Calculated properties

F at the (11-24)[1-100] symmetric tilt grain boundary in hcp Ru, substituting on the most open Ru site, one solute atom per 0.65 nm² by r2SCAN meta-GGA (remark: this method missed its lab check; the solute relaxes over 1 Å off that site) → segregation energy relative to a substitutional site in bulk Ru (negative = favorable segregation) -1.45 eV
Ni at the Ru(0001)/TiN(111) coincidence interface with N-terminated TiN, one solute atom per 1.01 nm², matched at 16:13 surface cells, rotated by 13.9°, TiN strained by 0.3% and 0.3% by RPBE (remark: not checked against measurements; an idealized interface, with no sites tried inside the TiN) → impurity segregation energy from substitutional solution in bulk ruthenium, energetically most favourable site (negative if bound) -0.47 eV
indium segregated at the Ru(0001)∥O-terminated α-quartz SiO2(0001) coincidence interface, substituting on the most compressed Ru site, one solute atom per 0.82 nm², matched at 13:4 surface cells, rotated by 13.9°, SiO2 strained by -0.9% and -0.9% by r2SCAN meta-GGA (remark: not checked against measurements; an idealized interface, with no sites tried inside the SiO2) → segregation energy relative to a substitutional site in bulk Ru (negative = favorable segregation) -1.19 eV
Hf at the coincidence interface of Ru(0001) with β-Si3N4(0001), one solute atom per 1.58 nm², matched at 25:3 surface cells, rotated by 30°, Si3N4 strained by 2.6% and 2.6% by GGA-PBEsol (remark: not checked against measurements; an idealized interface, with no sites tried inside the Si3N4) → impurity segregation energy from substitutional solution in bulk ruthenium, energetically most favourable site (negative if bound) -1.90 eV